CuMoO4-III in P-1
functional: mBEEF
remark: not the ground state
maximum local spin moment: 0.687 μB